DFT results

Crystal	Space group	Theory	Longitudinal elastic wave velocity [km/s]	Shear-wave speed [km/s]	Characteristic Debye temperature Θ [K]	observed
monoclinic caesium dihydrogen phosphate	P2_1/m	r2SCAN+D3	3.48	1.84	242	-
alpha-caesium chloride	Pm-3m	vdW-DF3-opt2	2.99	1.73	177	longitudinal speed of sound = 2.82 km/s (CsCl type, 286 K, Hill average from single-crystal constants, ultrasonic pulse), transverse speed of sound = 1.586 km/s (CsCl type, 298 K, Hill average from single-crystal constants, ultrasonic pulse), Debye temperature = 174 K (CsCl structure, 0 K, calorimetric, low-temperature limit, low-temperature specific heat)
orthorhombic diantimony triselenide	-	LAK	2.45	1.28	122	Debye temperature = 240 K (80 K)
α-Zn3P2	P42/nmc	r2SCAN+D3	5.25	2.91	367	longitudinal speed of sound = 5181 m/s (polycrystal, ultrasonic), transverse speed of sound = 2501 m/s (polycrystal, ultrasonic), Debye temperature = 369 K (tetragonal, 160 K)